{"compound": "tetragonal Mg₄In₂N", "space_group": "I4₁/amd", "method": "HSE", "mean density of states in a window of roughly ±0.4 eV centred on E_F [states/eV per atom]": 0.137}
{"compound": "Mg6La2Ge3", "space_group": "P-62m", "system": "(10-10) surface, 14.2 Å film", "method": "PET-OMAD-S (machine-learned potential)", "surface energy σ [J/m^2]": 0.8}
{"compound": "fluorite-type PtAl₂", "space_group": "Fm3̄m", "system": "platinum-site manganese, 1/8 substitution", "method": "r²SCAN", "a [Å]": 5.911, "avg. dopant–NN distance (8 neighbors) [Å]": 2.570, "relative change in volume per atom [%]": 0.345}
{"compound": "Sr2AgCuAs2", "space_group": "P-6m2", "system": "neutral As vacancy (next to 3 Cu), 24-atom cell", "method": "CAM-B3LYP", "remark": "doubtful", "calculated maximum gap around the Fermi energy [eV]": 0.265, "calculated E_gap (HOMO-LUMO) [eV]": 0.000, "total spin magnetic moment of the cell [Bohr magnetons]": 0.500, "highest spin magnetic moment among all atomic sites [Bohr magnetons]": 0.035}
{"compound": "trigonal PdAuNiSn₂ (112̄0) surface", "space_group": "P3m1", "system": "6.5 Å slab", "method": "r²SCAN", "avg. NN distance r_NN [Å]": 2.611, "geometric slab thickness excluding atomic radii [Å]": 4.766, "min. internuclear distance [Å]": 2.493}
{"compound": "TiTaNbC3", "space_group": "P3m1", "system": "neutral Ta vacancy (site 1 of 2), 48-atom cell, from the pure elements", "method": "HSE", "remark": "doubtful: it includes the strain energy of another functional's geometry", "formation energy E_f [eV]": 6.2}
{"compound": "Sc3GaO6", "space_group": "Cmc21", "system": "Cd substituting for Ga, 1 in 4", "method": "DD-RSH-CAM", "calculated maximum gap around the Fermi energy [eV]": 4.058, "calculated E_gap (HOMO-LUMO) [eV]": 2.091, "total spin magnetic moment of the cell [Bohr magnetons]": 1, "highest spin magnetic moment among all atomic sites [Bohr magnetons]": 0.699}
{"compound": "cubic Ir₂ZnAl (110) surface", "space_group": "Fm3̄m", "system": "10.6 Å slab", "method": "LDA", "E_vac − E_F [eV]": 5.3}
{"compound": "monoclinic ZrGe₃O₈", "space_group": "P2", "method": "LDA", "remark": "doubtful: it includes the strain energy of another functional's geometry", "mixing energy relative to GeO₂ and ZrO₂ in the Pbcn structure [meV per atom]": 31.12}
{"compound": "tetragonal RuAl₈ (001) surface", "space_group": "I4/mmm", "system": "7.8 Å slab", "method": "HSE12s", "remark": "doubtful: it includes the strain energy of another functional's geometry", "surface energy σ [J/m^2]": 1.2}
{"compound": "tetragonal SrCo₂N₂", "space_group": "I4/mcm", "system": "neutral missing strontium atom, 30-atom supercell, elemental reference states", "method": "GGA-PBEsol", "formation energy E_f [eV]": 3.8}
{"compound": "triclinic AuAg₅Zn₆", "space_group": "P1̄", "method": "HSE", "remark": "doubtful: the k-mesh, or the interpolation on it, may be too coarse", "mean density of states in a window of roughly ±0.4 eV centred on E_F [states/eV per atom]": 0.203}
{"compound": "Pt3B", "space_group": "P6322", "system": "O substituting for B, 1 in 6", "method": "rSCAN", "mean density of states in a window of roughly ±0.4 eV centred on E_F [states/eV per atom]": 0.545}
{"compound": "rhombohedral Ru₅Ni₂ (112̄0) surface", "space_group": "R3̄m", "system": "4.0 Å slab", "method": "HSE03", "calculated energy gap [eV]": 0.0}
{"compound": "monoclinic Y₂ScNiZn₂", "space_group": "P2/m", "method": "HISS", "calculated energy gap [eV]": 0.0}
{"compound": "tetragonal NdRhSi₃", "space_group": "I4mm", "method": "r²SCAN", "volume per atom [Å^3/atom]": 17}
{"compound": "orthorhombic Pd₄Au (001) surface", "space_group": "Immm", "system": "20.8 Å slab", "method": "r2SCAN+SOC", "remark": "doubtful: it includes the strain energy of another functional's geometry", "surface energy σ [J/m^2]": 1.9}
{"compound": "Ti3FePd12", "space_group": "P-6m2", "system": "neutral Pd vacancy (next to 2 Fe, 8 Pd and 2 Ti), 48-atom cell, from the pure elements", "method": "r²SCAN", "remark": "doubtful: it includes the strain energy of another functional's geometry", "formation energy E_f [eV]": 1.8}
{"compound": "tetragonal LaRu₂Ge₂ (100) surface", "space_group": "I4/mmm", "system": "8.5 Å slab", "method": "PET-OMat-S (machine-learned potential)", "surface energy σ [J/m^2]": 1.6}
{"compound": "monoclinic SrGe₂O₅", "space_group": "C2/c", "method": "HSE", "calculated maximum gap around the Fermi energy [eV]": 4.349, "calculated E_gap (HOMO-LUMO) [eV]": 4.349}
{"compound": "monoclinic MgZn₂O₃", "space_group": "Pm", "system": "zinc-site cadmium (site 4 of 4), 1/16 substitution", "method": "GGA-PBEsol", "energy of substitution [eV]": 1.1}
{"compound": "SbSeCl", "system": "S substituting for Cl in a sheet, 1 in 12", "method": "r²SCAN", "energy of substitution [eV]": 1.6}
{"compound": "hcp Au", "space_group": "P63/mmc", "system": "Cu substituting for Au, 1 in 36", "method": "OFR2", "remark": "doubtful: it includes the strain energy of another functional's geometry", "energy of substitution [eV]": 0.0}
{"compound": "Li2CoSnS4", "space_group": "Pc", "system": "Sb substituting for Co, 1 in 4", "method": "vdW-DF2", "remark": "doubtful: it includes the strain energy of another functional's geometry", "energy of substitution [eV]": 1.3}